DFT results

HSE06 hybrid DFT gives FeMoO₄ (iron(II) molybdate) [I4₁md, tetragonal] a calculated E_g^dir of 1.61 eV, a volumetric mass density of 5.53 g/cc and an energy above the lowest-energy combination of other phases of 91 meV atom⁻¹. As measured, FeMoO4 (β (MnMoO4 type, monoclinic), C2/m) has a density of 4.368 g/cm³ (X-ray density).
r2SCAN meta-GGA gives a (001)-oriented surface of BaGd₂O₄ [Pnma, orthorhombic] an ionisation energy of 4.62 eV.